Formula & Space group & System & Functional & Remark & Result \\
\hline
Rh-Co-Ni compound Rh2Co3Ni & P3m1, #156 & (11-20) slab, 7.7 Å film & PBEsol & - & DOS within ~0.2 eV of EF 1.462 states/eV per atom; electron spin polarization in an energy window around EF -35.54 %; largest atomic spin magnetic moment 1.979 Bohr magnetons \\
Sr-Mg-Rh compound SrMg2Rh2 & P4/mbm, #127 & (100) slab, 3.9 Å film & r2SCAN & - & DOS within ~0.2 eV of EF 0.336 states/eV per atom \\
scandium silver arsenide ScAgAs2 & - & (101) slab, about 11 Å thick (on the ordered crystal's own axes), with Li for the outermost Ag & HSE06 & - & DOS within ~0.2 eV of EF 0.302 states/eV per atom \\
Ca-Ir-Zn compound Ca2IrZn6 & P-3m1, #164 & (0001) slab, 6.0 Å film & vdW-DF-C09 & doubtful & DOS within ~0.2 eV of EF 0.501 states/eV per atom \\
Ta3TiC2Sn2 (11-20) surface & P3m1, #156 & 4.8 Å film & HSE06 & - & DOS within ~0.2 eV of EF 0.239 states/eV per atom \\
Ba-Mg-La compound Ba3Mg4La & P4/mmm, #123 & (110) slab, 8.8 Å film & PBEsol & - & DOS within ~0.2 eV of EF 1.288 states/eV per atom \\
titanium tin selenide TiSn2Se6 & C2/m, #12 & atomically thin sheet, 2 layers & rev-vdW-DF2 & - & DOS within ~0.2 eV of EF 0.268 states/eV per atom \\
TaPt2S3Se3 & Cm & sheet, 1 layer & LDA & - & DOS within ~0.2 eV of EF 0.388 states/eV per atom \\
W-Al compound WAl & P4/nmm, #129 & - & r2SCAN & - & DOS within ~0.2 eV of EF 0.412 states/eV per atom; mean magnitude of the group velocity on the Fermi surface 4.772 10⁵ m/s \\
lanthanum chromium phosphide LaCr2P2 & I4/mmm, #139 & (101) slab, 10.7 Å film & HSE03 & - & DOS within ~0.2 eV of EF 0.383 states/eV per atom; electron spin polarization in an energy window around EF -26.45 %; largest atomic spin magnetic moment 3.408 Bohr magnetons \\
Ru-Pt compound Ru5Pt2 & Immm, #71 & (010) slab, 7.6 Å film & r2SCAN & - & DOS within ~0.2 eV of EF 1.181 states/eV per atom \\
Hf-Fe-Sn compound Hf2Fe3Sn & P6_3/mmc, #194 & (10-10) slab, 13.1 Å film & HSE06 & - & DOS within ~0.2 eV of EF 0.359 states/eV per atom; electron spin polarization in an energy window around EF -3.30 %; largest atomic spin magnetic moment 3.225 Bohr magnetons \\
SrAgGe3 & I4mm & (100) surface, 4.5 Å film & PBEsol & doubtful & DOS within ~0.2 eV of EF 0.594 states/eV per atom \\
Ba-Ag-Bi compound BaAgBi & P-6m2, #187 & (11-20) slab, 12.2 Å film & vdW-DF2 & - & DOS within ~0.2 eV of EF 0.177 states/eV per atom \\
La-Sc compound La4Sc & I4/mmm, #139 & - & HSE06 & - & DOS within ~0.2 eV of EF 1.059 states/eV per atom \\
Nb-Ag compound Nb3Ag2 & I4/mmm, #139 & - & WC & - & DOS within ~0.2 eV of EF 0.670 states/eV per atom \\
indium monobismuthide & - & (010) slab, about 8 Å thick (on the ordered crystal's own axes) & WC & doubtful & DOS within ~0.2 eV of EF 0.570 states/eV per atom \\
vanadium silicide V3Si2 & P4/mbm, #127 & (100) slab, 12.6 Å film & r2SCAN & - & DOS within ~0.2 eV of EF 0.715 states/eV per atom \\
hafnium aluminum silicide Hf2AlSi2 & Immm, #71 & - & HISS & - & DOS within ~0.2 eV of EF 0.320 states/eV per atom \\
La-Zr-Ir compound LaZr2Ir2 & I4/mmm, #139 & (100) slab, 9.0 Å film & BEEF-vdW & - & DOS within ~0.2 eV of EF 1.250 states/eV per atom \\
Sr-Sc-Hf-Pt compound SrScHfPt2 & - & (100) slab, about 9 Å thick & r2SCAN & - & DOS within ~0.2 eV of EF 1.047 states/eV per atom \\
Y3RhIn2Al3 & P-62m & (10-10) surface, 12.3 Å film & optB88-vdW & - & DOS within ~0.2 eV of EF 0.794 states/eV per atom \\
Mg-Zn-Ga compound MgZnGa & C2/m, #12 & - & PBEsol & - & DOS within ~0.2 eV of EF 0.310 states/eV per atom; arithmetic mean of the Voigt and Reuss shear moduli 18.15 GPa; Hill Young's modulus EH 49.61 GPa; Poisson's ratio from the Hill-averaged bulk and shear moduli 0.367; isotropic aggregate VP 4.118 km/s; transverse acoustic velocity vT in polycrystalline form 1.890 km/s \\
Cu-Sn compound CuSn2 & Fm-3m, #225 & - & LDA & doubtful & DOS within ~0.2 eV of EF 0.505 states/eV per atom; mean magnitude of the group velocity on the Fermi surface 10.78 10⁵ m/s \\